{"formula": "ZnTe", "case": "substitutional Si on the Te site (Si_Te), q = -2, n_def = 1 × 10²⁰ cm⁻³, no scattering by free carriers", "xc": "PBEsol (partly with r2SCAN force constants) + T-matrix and Boltzmann transport", "remark": "the same calculation in r2SCAN missed its lab check on dopants that give free carriers; the change in the bonds probably reaches beyond the atoms calculated", "average inverse relaxation time for phonon-defect scattering at 0.5 THz (mass term only) [ns⁻¹]": 0.056, "average inverse relaxation time for phonon-defect scattering at 1 THz (mass term only) [ns⁻¹]": 1.1, "average inverse relaxation time for phonon-defect scattering at 1.5 THz (mass term only) [ns⁻¹]": 8.3, "average inverse relaxation time for phonon-defect scattering at 2 THz (mass term only) [ns⁻¹]": 26}
{"formula": "ZnInGaO4", "sg": "R3m", "case": "substitutional Si on the O site (Si_O), ordered supercell, O site with 1 Zn + 3 In neighbours, charge state +4, Si relaxed off-site (interstitial–vacancy-like), free-carrier scattering excluded, 1×10²⁰ defects cm⁻³", "xc": "r2SCAN + T-matrix and Boltzmann transport", "remark": "this method missed its lab check on dopants that give free carriers; the real, disordered material conducts heat much less well; rough, as an atom is too loosely held to be harmonic", "average inverse relaxation time for phonon-defect scattering at 0.5 THz (mass term only) [ns⁻¹]": 0.00017, "average inverse relaxation time for phonon-defect scattering at 1 THz (mass term only) [ns⁻¹]": 0.0026, "average inverse relaxation time for phonon-defect scattering at 1.5 THz (mass term only) [ns⁻¹]": 0.012, "average inverse relaxation time for phonon-defect scattering at 2 THz (mass term only) [ns⁻¹]": 0.031, "average inverse relaxation time for phonon-defect scattering at 3 THz (mass term only) [ns⁻¹]": 0.26, "average inverse relaxation time for phonon-defect scattering at 4 THz (mass term only) [ns⁻¹]": 0.40}
{"formula": "4H-SiC", "sg": "P63mc", "case": "substitutional Ta on the C site (Ta_C), 4H structure, tantalum shifted off the quasicubic carbon site to an interstitial-like position next to the vacancy, 1×10²⁰ defects per cm³ in the +3 charge state, ignoring scattering by free carriers", "xc": "PBEsol (partly with r2SCAN force constants) + T-matrix and Boltzmann transport", "remark": "the same calculation in r2SCAN missed its lab check on dopants that give free carriers; from a small supercell, whose images affect the defect strongly", "average inverse relaxation time for phonon-defect scattering at 2 THz (mass term only) [ns⁻¹]": 5.0, "average inverse relaxation time for phonon-defect scattering at 3 THz (mass term only) [ns⁻¹]": 69, "average inverse relaxation time for phonon-defect scattering at 4 THz (mass term only) [ns⁻¹]": 760, "average inverse relaxation time for phonon-defect scattering at 6 THz (mass term only) [ns⁻¹]": 120, "average inverse relaxation time for phonon-defect scattering at 8 THz (mass term only) [ns⁻¹]": 60, "average inverse relaxation time for phonon-defect scattering at 12 THz (mass term only) [ns⁻¹]": 86}
{"formula": "wurtzite AlN", "sg": "P63mc", "case": "Pt on Al's site, charge +1, 2 unpaired electrons, no free-carrier scattering, 1e20 defects/cm³", "xc": "r2SCAN + T-matrix and Boltzmann transport", "remark": "this method missed its lab check on dopants that give free carriers; leaves out scattering by the defect's spin or reorientation", "average inverse relaxation time for phonon-defect scattering at 2 THz (mass term only) [ns⁻¹]": 8.6, "average inverse relaxation time for phonon-defect scattering at 3 THz (mass term only) [ns⁻¹]": 170, "average inverse relaxation time for phonon-defect scattering at 4 THz (mass term only) [ns⁻¹]": 520, "average inverse relaxation time for phonon-defect scattering at 6 THz (mass term only) [ns⁻¹]": 85, "average inverse relaxation time for phonon-defect scattering at 8 THz (mass term only) [ns⁻¹]": 56, "average inverse relaxation time for phonon-defect scattering at 12 THz (mass term only) [ns⁻¹]": 76}
{"formula": "GaN", "case": "substitutional B on the N site (B_N), defect charge -1, spin moment 1 μB, 1×10²⁰ defects per cm³, phonon-electron scattering not included", "xc": "HSE06 (partly with r2SCAN force constants) + T-matrix and Boltzmann transport", "remark": "the same calculation in r2SCAN missed its lab check on dopants that give free carriers; leaves out scattering by the defect's spin or reorientation; the change in the bonds probably reaches beyond the atoms calculated; from a small supercell, whose images affect the defect strongly", "average inverse relaxation time for phonon-defect scattering at 1 THz (mass term only) [ns⁻¹]": 8.8e-05, "average inverse relaxation time for phonon-defect scattering at 1.5 THz (mass term only) [ns⁻¹]": 0.00043, "average inverse relaxation time for phonon-defect scattering at 2 THz (mass term only) [ns⁻¹]": 0.0013, "average inverse relaxation time for phonon-defect scattering at 3 THz (mass term only) [ns⁻¹]": 0.0064, "average inverse relaxation time for phonon-defect scattering at 4 THz (mass term only) [ns⁻¹]": 0.023, "average inverse relaxation time for phonon-defect scattering at 6 THz (mass term only) [ns⁻¹]": 0.042}